First-principles data

optB88-vdW//rev-vdW-DF2 predicts that the elementary step BN(CH3)2* + * → N(CH3)2* + B* on Mo(321) (remark: not checked against measurements) has a surface reaction energy ΔE, each adsorbate in its own cell of 0.08 eV.